Calculated properties

## wurtzite AlN (P63mc), Y on Al's site next to interstitial N, charge +1, spin 1, about C1 symmetry, nucleus: Y with 6 N at 2.14 to 2.64 Å, part of the defect, 2.31 Å from the atom with the most spin
DD-PBE0 on HSE06 geometries results
atomic spin population (Voronoi partitioning): 0.047 electrons

## gas-phase dissociative electron attachment e⁻ + Zr(GeH3)(NMe2)3 → Zr(NMe2)3⁻ + GeH3
PBE0-D3(BJ)//ωB97X-D3(BJ) results
remark: not checked against measurements
thermochemical onset at 0 K: 2.81 eV

## the reaction HCHO* → HCO* + H* on Rh(111) precovered with 2.5 Me-amd per nm², 1.57 nm² cell, Me-amd: N,N'-dimethylacetamidinate
harmonic transition-state theory on optB88-vdW//rev-vdW-DF2 results
remark: the same calculation in rev-vdW-DF2 missed its lab check on clean surfaces' barriers; any barrier to entering the layer is left out
log10(reaction probability per collision from the gas) at 300 °C, site blocking by the layer ignored: 0.0

## excess sulfur atom in a-Ru<sub>50</sub>Ta<sub>50</sub>, in one cell, at the highest saddle of the easiest endless path, with nearby atoms Ru 2.30, Ta 2.32, Ta 2.34, Ta 2.41, Ru 2.64, Ta 2.66, Ta 2.89 Å away, without zero-point energy
RPBE on rescaled r2SCAN geometries results
remark: not checked against measurements; for H in metallic glasses such barriers are mostly above the measured ones; a learned potential made the glass
permeation activation energy E<sub>P</sub> per atom relative to S<sub>2</sub> gas in its triplet state: 0.69 eV
activation energy for diffusion Q<sub>d</sub>: 1.96 eV

## clean InAs(110), C atom (in C2H6Al; bonded to 3 H and Al; C-Al 1.98 Å) of the adsorbed product of the step AlMe3 → AlMe2* + Me*, areal coverage of 0.64 per square nanometer
r2SCAN+rVV10 results
remark: the product may have lower forms
C-H bond length (min): 1.09 angstrom
maximum C–H bond length: 1.10 angstrom
vertical position with respect to the top non-H surface atom prior to adsorption: 1.4 angstrom

## amorphous In-Zn-O with In:Zn = 1:1, O atom (neighbours Zn at 1.93 Å (which has 4 O), Zn at 2.04 Å (4 O), In at 2.21 Å (5 O), In at 2.47 Å (6 O); 2.46 Å from the defect) at an O vacancy (charge 0; the missing O was bonded to 2 In and 2 Zn; nearest metals Zn at 1.7 Å, In at 1.8 Å, In at 2.1 Å, Zn at 2.3 Å and Zn at 3.0 Å)
LAK with a full core hole on r2SCAN geometries results
remark: such values missed their lab check; a learned potential made the glass
oxygen K-edge absorption threshold shift ΔE relative to the same atom in the absence of the defect: -0.14 eV
O K-edge XAS centroid shift vs. the same atom in the defect-free structure: -0.17 eV

## AlH3(N(CH3)3) adsorbed on Al-terminated Al3Ta(110) precovered with 7.2 Cl per nm², 1.4 nm² surface supercell
rev-vdW-DF2 results
remark: the surface itself rearranges; an adsorbed state may be short-lived; the layer has a lower arrangement that the search missed; may include a further rebuilding of the surface
shortest Al_ads–Al_surf distance: 2.84 angstrom
nearest surface Ta distance from adsorbate Al: 3.20 angstrom
nearest surface Ta distance from adsorbate H: 1.91 angstrom
nearest surface Al distance from adsorbate H: 1.70 angstrom
Al–N bond length in the adsorbate: 2.09 angstrom
C–N bond length in the adsorbate: 1.49 angstrom

## the aqueous reaction H2O + Si(OH)3(SbH2) → Si(OH)4 + SbH3, undissociated molecules at 1 mol/L in pure water, no explicit solvent
ωB97M-V/SMD//B3LYP-D4 results
remark: checked against only a few measurements
ΔG<sub>rxn</sub> at 25 °C: -97.0 kJ/mol
electronic energy difference ΔE<sub>el</sub> (products minus reactants): -80.9 kJ/mol

## amorphous InGaZnO_x (In/Ga/Zn molar ratio 1/2/1), Ga atom (bonded to 4 O at 1.83 to 1.89 Å), pristine, quenched model 7
HSE06 on r2SCAN geometries results
remark: such values missed their lab check; a learned potential made the glass
⁷¹Ga quadrupole coupling C_Q (eQV_zz/h): 9.3 MHz

## amorphous InGaZnO_x (In/Ga/Zn molar ratio 2/3/1), H atom (neighbours In at 1.72 Å (which has 3 O), Ga at 2.01 Å (3 O); nearest O at 2.48 and 2.67 Å) at an O vacancy holding two H (charge 0; as two H on metals; the missing O was bonded to 2 In and 1 Ga; nearest metals Ga at 1.8 Å, In at 2.1 Å, In at 2.5 Å, Ga at 3.0 Å and Zn at 3.0 Å)
r2SCAN results
remark: such values missed their lab check, which had only other elements; a learned potential made the glass
²H C_Q: 0.078 MHz
quadrupole asymmetry parameter η: 0.10

## reaction Ru(C2H5)Cp(CO)2* → Ru(C2H4)Cp(CO)2* + H* on Ru(10-15) precovered with 8.9 O per nm², 1.69 nm² surface supercell
r2SCAN+rVV10//rev-vdW-DF2 results
remark: the same calculation in rev-vdW-DF2 missed its lab check on clean surfaces' barriers; the layer has a lower arrangement that the search missed; the layer rearranges into a higher form than its reference, and a lower one may exist; the search may have missed a lower arrangement of the layer; further bonds break past the saddle
E<sub>TS</sub> − E(gas-phase reactant): -0.72 eV

## amorphous InGaZnO_x (In/Ga/Zn molar ratio 2/1/2), Ga atom (bonded to 5 O at 1.84 to 2.10 Å), pristine, quenched model 6
r2SCAN results
remark: such values missed their lab check; a learned potential made the glass
⁷¹Ga quadrupole coupling C_Q (eQV_zz/h): -21.7 MHz
quadrupole asymmetry parameter η: 0.74